Calculated properties

unsupported (100) nanosheet comprising 6 cationic layers of orthorhombic Pca21-HfO<sub>2</sub>, polar axis c, 1×2 cell, bare, doped with 2 Y for Hf and 1 O vacancy per 51 Å² cell, dopants in the middle layers by r2SCAN+rVV10 (remark: not checked against measurements; the doped film is only metastable) → ECN_av(Y) 5.9, average bond length around yttrium 2.227 Å, average Bader charge on the yttrium atoms 2.21 e, minimum Y–Y separation 3.68 Å, shortest Y–V_O distance 2.11 Å, average change in the vectors between bonded atoms far from any dopant 0.12 Å
isolated neutral N–Pd atom pair, lowest electronic state found, spin-unrestricted by scalar-relativistic r2SCAN → ⟨S^2⟩ at 0.15 Å separation 1.02, ⟨S^2⟩ at 0.2 Å separation 3.75, ⟨S^2⟩ at 0.25 Å separation 3.75, ⟨S^2⟩ at 0.3 Å separation 3.75, ⟨S^2⟩ at 0.35 Å separation 3.75, ⟨S^2⟩ at 0.4 Å separation 3.76
CH<sub>2</sub>NH adsorbed on the Pt (111) facet by detailed balance with unit sticking on rev-vdW-DF2 (remark: this method missed its lab check on binding energies) → lg(k<sub>des</sub>/s⁻¹) at T = 200 °C 2.3, lg(k<sub>des</sub>/s⁻¹) at T = 300 °C 5.1, lg(k<sub>des</sub>/s⁻¹) at T = 400 °C 7.0
a-Ga<sub>2</sub>O<sub>3</sub>, Ga atom (bonded to 4 O and 1 H; to 5 O without the defect; 1.86 Å from the defect) at an O vacancy holding one H (charge -1; as H on metal; the missing O was bonded to 4 Ga; nearest metals Ga at 1.9 Å, Ga at 2.1 Å, Ga at 2.2 Å, Ga at 2.3 Å and Ga at 3.2 Å) by DFT (r2SCAN) (remark: such values missed their lab check; a learned potential made the glass; metals trap two of the electrons, and in HSE06 such forms are almost never as stable as charge +1; the sign means little, as η is near 1) → C_Q(⁷¹Ga) 7.8 MHz, asymmetry parameter of the nuclear quadrupole interaction 0.95
N on O's site in a stack of amorphous Al2O3 between TiN(001) electrodes with 5.2 more O per nm², 1.9 Å from the electrode's outer plane at interface 1, at a site bonded to 2 Al + 1 Ti, 8.6×10¹³ per cm² by LAK (remark: one site in one model; not checked against measurements) → E<sub>f</sub>(E<sub>F</sub>,electrode) relative to molecular N<sub>2</sub> and molecular O<sub>2</sub> 3.72 eV
phase change ZnCl<sub>2</sub> (solid) → ZnCl<sub>2</sub> (gas), framework structure, space group Pna21, 4 formula units per primitive cell by r2SCAN+rVV10//rev-vdW-DF2 (remark: the same calculation in rev-vdW-DF2 missed its lab check on differences between like compounds) → electronic energy change on sublimation (no vibrational terms) 155.4 kJ/mol, heat of sublimation at 298 K 152.0 kJ/mol
amorphous InGaZnO<sub>4</sub> quenched at 3 K/ps, Ga atom (neighbours O at 1.86, 1.86 and 1.87 Å; H at 1.54 Å; nearest metal Zn at 2.85 Å; 1.54 Å from the defect) at an O vacancy holding one H (charge -1; as H on metal; the missing O was bonded to 2 Ga and 1 Zn; nearest metals Ga at 1.6 Å, Zn at 1.7 Å, Ga at 2.1 Å, Ga at 3.1 Å and Zn at 3.5 Å) by r2SCAN ΔSCF (remark: not checked against measurements; a learned potential made the glass; it may ionize in a larger cell; metals trap two of the electrons, and in HSE06 such forms are almost never as stable as charge +1; without the cell's charged background, about 0.2 eV higher per unit of positive charge) → XPS chemical shift ΔE<sub>b</sub> of the Ga 2p level relative to its mean in the defect-free film -0.24 eV
gaseous LaCl2(NHMe), name: dichloro(methylamido)lanthanum by ωB97X-D3(BJ) → distance from central La to ligand Cl 2.634 Å, La–N distance 2.245 Å, Cl–La–Cl valence angle 127 degrees, narrowest Cl–La–N angle 115 degrees, widest Cl–La–N angle 118 degrees
Mo(110), with half a layer of O in threefold hollows (2×1), F atom (in F3S; bonded to S; F-S 1.63 Å) of reacted SF6 (split into F3S (on O) and 3 × F (on Mo)), coverage 0.89 per nm² by RPBE ΔSCF on r2SCAN+rVV10 geometries (remark: its lab check passed, but had no case like this; other products may be lower) → F 1s core-level binding energy (CLBE, Fermi-level reference, aligned to one measured peak) 686.22 eV
gas-phase dissociation MnMe2 → MnMe + CH3 by CCSD(T)//ωB97X-D3(BJ) (remark: not checked against measurements; a ground state's spin is unsure) → 0 K bond dissociation energy 2.76 eV
hydrogenated amorphous silicon carbonitride (SiCN:H) with 39% H (modelled as Si36N22C28H54), reaction Si-H + CH3OH → Si-OCH3 + H2 of one molecule with one Si-H bond, at one 1.49 Å bond picked for a low transition state, with the attacked Si bonded to 1 H, 2 N and 1 C, and the leaving H to 1 Si, at the transition state by r2SCAN+rVV10 (remark: the glass is a bond-switching model; other bonds change too) → ν<sub>imag</sub> (rest of the glass frozen) 106 cm⁻¹, internuclear distance r between the attacked silicon and the leaving hydrogen 2.17 Å, distance of the molecule's oxygen atom from the attacked silicon atom 2.64 Å, O(molecule)–H(transferred) distance 1.93 Å, H···H separation (leaving atom to transferred atom) 0.77 Å
gas-phase ion-pair formation e⁻ + Hf(MeCp)(NMe2)3 → Hf(NMe2)3⁺ + MeCp⁻ + e⁻ by r2SCAN-D4//ωB97X-D3(BJ) (remark: not checked against measurements) → thermochemical threshold at 0 K 7.78 eV
(101) surface of α-cristobalite SiO<sub>2</sub> with a single-silanol density of 4.9 nm⁻², etch step (*O)3SiF + H2(g) → (*O)2SiHF + *OH (H2 breaking the Si-O back bond), 1.63 nm² cell by HSE06-D3(BJ)//r2SCAN+rVV10 (remark: r2SCAN+rVV10 missed its lab check on barriers) → barrier height ΔE‡ above the adsorbed pre-reaction complex 2.51 eV, barrier height relative to the separated reactants 2.43 eV, reverse barrier 1.07 eV
interstitial O at the asymmetric 52.2° grain boundary (3 -4 0)/(2 -11 10) (Σ75) in fcc Cu, site ranked 69 of 96 from the most stable by a learned potential, 1.04 solute atoms per nm² by DFT-PBEsol (remark: not checked against measurements; it moved off that site as it relaxed) → segregation energy relative to the most stable bulk Cu site (negative = bound) -0.56 eV
atomic sulfur adsorbed on the Al–Ir-terminated (110) surface of IrAl, 2.0 S atoms/nm², most stable site by rev-vdW-DF2 (remark: this method missed its lab check on pure metals) → adsorption energy of S relative to H<sub>2</sub>S(g) − H<sub>2</sub>(g) (negative = exothermic) -1.57 eV
amorphous In-Ga-Zn-O (In:Ga:Zn = 1:2:1), O atom (neighbours Ga at 1.85 Å (which has 4 O), Zn at 1.95 Å (4 O), In at 2.09 Å (4 O); 3.35 Å from the defect) at an O vacancy (charge 0; the missing O was bonded to 1 In, 2 Ga and 1 Zn; nearest metals Ga at 1.6 Å, In at 1.6 Å, Zn at 1.9 Å, Ga at 3.2 Å and Ga at 3.2 Å), 1 eV broadening, energy scale calibrated to ZnO's measured peak by r2SCAN with half a core hole (remark: such values missed their lab check; a learned potential made the glass; includes a lasting rearrangement of the glass) → O K-edge XANES onset energy at σ = 0.25 Mb 531.78 eV, centre of gravity of the oxygen K-edge X-ray absorption spectrum over 528–548 eV 538.71 eV, O K-edge NEXAFS peak energy (sole peak) 536.8 eV
stepped (000-1) surface of 4H-SiC (bilayer step height), all other surface sites capped by H, reaction C2H4(g) → C2H4* (addition to dangling bonds; one C atom bonds to each site) at two neighbouring atoms of a step's edge (bare Si and bare Si), 2.62 nm² cell by RPBE//r2SCAN+rVV10 (remark: not checked against measurements; a structure isn't fully relaxed; its electronic state is in doubt) → E(product) − E(separated reactants) -2.64 eV
thermal ALD of Rh on Rh(111) from RhCp(CO)2, then HI, then H2, doses: 10 Pa for 2 s then 100 Pa for 10 s then 100 Pa for 10 s, with 5 s purges by a mean-field microkinetic model on rev-vdW-DF2 (worse than guessing on published processes) (remark: this model missed its lab check; the model has no sink for the precursor's carbon, so any that stays limits growth; the precursor may go on decomposing, so the real window may end far lower; the film may be impure; by-products leave only because the model's crowding weakens their binding) → low-temperature edge of the ALD window for temperatures scanned from 50 to 400 °C 300 °C
cubic GaP, 300 K, relaxation-time approximation by r2SCAN + Boltzmann transport (3- and 4-phonon and isotope scattering) → ν at 10% cumulative κ<sub>L</sub> 0.70 THz, ν at 50% cumulative κ<sub>L</sub> 2.1 THz, ν at 90% cumulative κ<sub>L</sub> 3.5 THz
tetragonal perovskite PbTiO<sub>3</sub>, point defect Cu<sub>Pb</sub> by hybrid DFT (HSE06) (remark: this method missed its lab check on levels) → zero-phonon line for hole capture in charge state -1 2.31 eV, relaxation energy for hole capture in charge state -1 1.46 eV, mean phonon energy ħω for hole capture at q = -1 52 meV, HR factor S, lower limit (h⁺ capture, charge state -1) 28.0, classical hole capture barrier (q = -1) 0.12 eV, luminescence band maximum for radiative capture of a hole by the defect with charge -1 0.85 eV
gaseous TaCp(CO)4, 10 Pa in 100 Pa of N2 by unimolecular rate theory on PBE0-D3(BJ) (remark: the same calculation in ωB97M-V missed its lab check on main-group rates; the fastest channel needs a change of spin, so may be far slower; a ground state's spin is unsure) → log10 of the upper-bound overall first-order rate of one-step unimolecular decomposition in s⁻¹ at 100 °C -11.8, log10 of the upper-bound overall first-order rate of one-step unimolecular decomposition in s⁻¹ at 200 °C -5.3, log10 of the upper-bound overall first-order rate of one-step unimolecular decomposition in s⁻¹ at 300 °C -1.2, log10 of the upper-bound overall first-order rate of one-step unimolecular decomposition in s⁻¹ at 400 °C 1.8, temperature at which the upper bound on the total single-step unimolecular decomposition rate constant reaches 0.01 s⁻¹ 275 °C
gaseous AsH2(NEtMe)⁻, doublet, anion of: (ethylmethylamino)arsine by ωB97X-D3(BJ) (remark: the ion is at best metastable) → Hirshfeld charge q(As) -0.29 e, Hirshfeld charge on each terminal H atom bonded to the central As -0.06 e, Hirshfeld charge of the ethylmethylamido group -0.58 e, Hirshfeld spin density on As 0.57, Hirshfeld spin population per terminal H on the central As 0.02, Hirshfeld spin on the ethylmethylamide ligand 0.39
ZnS (F-43m, No. 216), coherent twin boundary on (111), a rotation twin, with 2×10²⁰ free holes per cm³ by PBEsol on r2SCAN geometries (remark: not checked against measurements) → planar fault energy 6.1 mJ/m²
bare monoclinic WO<sub>3</sub>(001) substrate, ordered monolayer of the phosphonic acid C10H6F17O3P (R-PO(OH)2 → RPO3H* + H*, R = 1H,1H,2H,2H-perfluorodecyl, H* on a surface anion) by r2SCAN+rVV10 on rev-vdW-DF2 geometries (remark: not checked against measurements; a small difference, which magnifies errors; at one density or more, protons moved, so the layer isn't quite the equation's product) → differential reaction energy per molecule from 1.84 to 3.69 molecules/nm² (negative = favorable) -2.9 eV
reactant complex of the gas-phase protolysis Al(N(CH3)2)3 + CH3OH → Al(N(CH3)2)2(CH3O) + HN(CH3)2, singlet by ωB97X-D3(BJ) → distance between the Al and N atoms whose bond is broken in the reaction 1.81 Å, Mayer bond index of the Al-N bond that the reaction cleaves 1.05, distance between the H and O atoms whose bond is broken in the reaction 0.97 Å, Mayer bond index of the H-O bond that the reaction cleaves 0.92, Al-O bond distance (bond that forms during the reaction) 2.01 Å, Mayer bond order of the Al–O bond formed in the reaction 0.48
unsupported (111) nanosheet comprising 5 cationic layers of orthorhombic Pca21-Hf<sub>0.5</sub>Zr<sub>0.5</sub>O<sub>2</sub>, polar axis c, Hf and Zr in alternate planes, 1×2 cell, with 1 × (OH⁻ added on the positive face and H⁺ added on the negative face) per 91 Å² cell by one-shot HSE06 on r2SCAN+rVV10 orbitals and geometries (remark: not checked against measurements; includes the effect of the field from its faces' net charge) → surface excess energy per unit area relative to the parent crystal and gaseous H<sub>2</sub>O at 0 K, averaged over both sides 1.087 J/m^2, excess energy over the bulk monoclinic (P21/c) polymorph and free H<sub>2</sub>O molecules at 0 K 374.1 meV per cation, H<sub>2</sub>O adsorption energy per pair of charges placed on the faces, relative to the clean slab (negative if exothermic) -2.357 eV
reaction Mo(N(CH3)2)2N* → Mo(N(CH3)2)N* + N(CH3)2* on Mo/N-terminated β-Mo2N(001) by RPBE//rev-vdW-DF2 → forward activation barrier from the adsorbed reactant 1.74 eV
aqueous cleavage of the Si-O bond of Si(OCH3)2(CH=CH2)-OCH3 by acid hydrolysis with H3O⁺, 3 further explicit waters, etchant at 1 mol/L, associative path by DLPNO-CCSD(T)/CBS//B3LYP-D4 plus ωB97M-V/SMD solvation (remark: this method missed its lab check; probably too high, as the hydronium must stay beside the bond) → G(reactant complex) − G(separated reactants) at 25 °C 23.8 kJ/mol, Gibbs free energy of the first transition state (Si-O bond formation and H transfer) relative to the separated reactants at 25 °C 80.9 kJ/mol, Gibbs free energy of the intermediate (adduct) relative to the separated reactants at 25 °C 69.0 kJ/mol, Gibbs free energy ΔG at 25 °C of the second transition state, in which the Si–O bond breaks and H is transferred, referenced to infinitely separated reactants 71.8 kJ/mol, relative Gibbs energy of the post-reaction complex (25 °C, separated reactants as zero) 21.6 kJ/mol
Si<sub>4</sub>O<sub>5</sub>N<sub>2</sub> film on the Si(001) substrate, O atom (bonded to 2 Si at 1.61 to 1.63 Å with an angle of 126°; 3.3 Å from the defect's centre; 5.4 Å into the amorphous Si4O5N2 from the interface) at a Si dangling bond (backed by two N and one O) with added F (charge 0; 2.4 Å into the amorphous Si4O5N2 from the interface) in a stack by hybrid DFT (HSE06) (remark: one small model of the interface) → ground-state intrinsic atomic orbital charge q<sub>IAO</sub> of O -0.90 e
free-standing (101) slab of monoclinic (P21/c) HfO<sub>2</sub> with 12 cation layers, bare by r2SCAN+rVV10 (remark: not checked against measurements) → mean surface M–(μ_2-O) bond distance 1.98 Å, mean net Bader charge of surface O coordinated to 2 metal atoms -1.26 e, mean surface M–(μ_3-O) bond distance 2.11 Å, mean net Bader charge of surface O coordinated to 3 metal atoms -1.31 e, mean surface M–(μ_4-O) bond distance 2.18 Å, mean net Bader charge of surface O coordinated to 4 metal atoms -1.36 e
Mo<sub>5</sub>Si<sub>3</sub> (I4/mcm, No. 140), Si on Mo's site paired with one Mo vacancy by DFT (r2SCAN) (remark: not checked against measurements; a lower path may exist) → activation volume of migration in the basal plane 8.7 Å^3, harmonic TST attempt frequency (Vineyard) for basal-plane hops 2.0 THz, magnitude of the imaginary frequency at the saddle point for basal-plane migration 3.0 THz
NiSi (Pnma, No. 62), 0.2 at.% excess Ni by RPBE + transition-state theory with r2SCAN vibrations (remark: the same calculation in r2SCAN missed its lab check on diffusion in compounds; a lower path may exist) → Arrhenius activation energy of the c-axis mass-transport diffusion coefficient of Si (not the tracer coefficient) at 300 °C 1.91 eV, log₁₀ of the c-axis Si diffusivity for net mass transport (not the tracer diffusivity) in cm²/s at 100 °C -28.0, log₁₀ of the c-axis Si diffusivity for net mass transport (not the tracer diffusivity) in cm²/s at 300 °C -19.0, log₁₀ of the c-axis Si diffusivity for net mass transport (not the tracer diffusivity) in cm²/s at 400 °C -16.5